Calculated properties

HSE12 run on ordered YSc0.5Al0.5N2 [C2/m], La-on-Y substitution, 1 in every 8 substituted (remark: doubtful: the cells may differ in a second way, such as a distortion that only some of them made, so their differences needn't come from the stated change) finished: calculated widest gap near the Fermi level = 1.910 eV, calculated gap between filled and empty levels = 1.910 eV